Calculated properties

| Compound | System | Functional | Remark | E_t − E_v (0/-1), GaN [eV] |
|---|---|---|---|---|
| C-for-N substitution near the interface of pseudomorphic Al0.25Ga0.75N on GaN(0001) | 3.6 Å into the Al0.25Ga0.75N from interface 1, the Ga face, (0001), of GaN against Al0.25Ga0.75N | DFT (r2SCAN) | one site in one model; the same calculation in HSE06 missed its lab check | 0.46 |
| interstitial H near the interface of HfO2 on GaN(0001) | 5.1 Å into the GaN from interface 2, the N face, (000-1), of GaN against HfO2, bonded to 1 N at charge +1, bonded to 3 Ga at charge -1 | HISS | one site in one model; a metastable level in HSE06; the same calculation in HSE06 missed its lab check | 2.25 |